Calculated properties

1. C-doped AlAs (F-43m, 6.25% of As sites substituted, 1.4×10²¹ cm⁻³), periodic dopants in charge state q = 0, undoped lattice parameters from r2SCAN, w/o SOC: HSE06 on r²SCAN geometries (remark: not checked against measurements) Fermi level below the valence band edge (undoped host with as many holes in jellium) 0.241 eV
2. ZnSe (F-43m) with P replacing 1.56% of the Se atoms (3.4×10²⁰ cm⁻³), periodic dopants in charge state q = 0, undoped lattice parameters from r2SCAN, w/o SOC: LAK on r²SCAN geometries (remark: not checked against measurements) Fermi level below the valence band edge (undoped host with as many holes in rigid bands) 0.089 eV, density of states at the Fermi level (undoped host with as many holes in rigid bands) 5.8e+21 per eV per cm³
3. GaAlAs2 (space group P-4m2) in which C replaces 3.12% of the As atoms (6.8×10²⁰ cm⁻³), long-range-ordered alloy, regularly spaced neutral dopants, constrained to the pristine r2SCAN cell, no SO coupling: r2SCAN (remark: not checked against measurements) Fermi level below the valence band edge (undoped host with as many holes in jellium) 0.185 eV
4. Cd-doped GaP (F-43m, 6.25% of Ga sites substituted, 1.5×10²¹ cm⁻³), periodic dopants in charge state q = 0, undoped lattice parameters from r2SCAN, w/o SOC: r2SCAN (remark: not checked against measurements) Fermi level below the valence band edge (undoped host with as many holes in jellium) 0.333 eV